Computed values

[HSE06] ordered Mg0.5Cd0.5Te [Cm, monoclinic], Zn(Cd) center (site 1 of 2), 1 out of 12: theoretical widest gap near the Fermi level = 2.339 eV, theoretical gap between filled and empty levels = 2.339 eV
[SCAN] Cs2Sr2AsSb [P4mm]: theoretical widest gap near the Fermi level = 1.511 eV, theoretical gap between filled and empty levels = 1.511 eV